Co2VO4 [No. 76], temperature: 300; r2SCAN+U (remark: without scattering by spins); largest principal value of the r2SCAN+U BTE lattice thermal conductivity tensor at 300 K 11.43 W/m-K; orientation-averaged κph at 300 K with all elements monoisotopic (Boltzmann transport, r2SCAN with a Hubbard U correction) 10.98 W/m-K; κph,a (300 K, r2SCAN+U BTE) 10.75 W/m-K; r2SCAN+U phonon thermal conductivity in the b direction at 300 K from the Boltzmann transport equation 10.75 W/m-K; lattice thermal conductivity along the c axis at 300 K (BTE, r2SCAN+U) 11.43 W/m-K
ThPt2Sn [No. 194]; DFT (r2SCAN); net magnetic moment μ 0.0 Bohr magnetons per atom
Be2Si3CN4 [No. 36]; hybrid DFT (HSE06); calculated E_gap 4.4 eV
Mn4Fe3 [No. 191]; DFT (r2SCAN); average volume per atom 13 Å³/atom
LiGa3SnP4 [No. 156]; r2SCAN+rVV10; ρ 3.98 g/cm^3; decomposition energy (negative if stable) 32 meV per atom; atomisation energy per atom 3.60 eV per atom
SnTaS2 [No. 194]; r2SCAN+rVV10; B0 84 GPa
β-LiAl [Fd-3m], spin-orbit: if heavy; r2SCAN with the coupling to phonons; electronic heat capacity coefficient calculated with r2SCAN, after any correction for spin-orbit interaction 1.01 mJ/(mol K²)
CuHg2AlSe4 [No. 121]; hybrid DFT (HSE06); calculated E_gap 0.9 eV
Zn5O8H8Br6 [No. 2]; r2SCAN+rVV10; calculated Kane parameter Ep for the transition across the lowest direct bandgap 0.00 eV
Au2In4Bi [No. 166]; DFT (r2SCAN); net magnetic moment μ 0.0 Bohr magnetons per atom
RbAu2Ga [No. 53], (001) surface plane; DFT (r2SCAN); surface energy 0.2 J/m^2
BeSnTe2 [P3m1]; hybrid DFT (HSE06); calculated E_gap 0.2 eV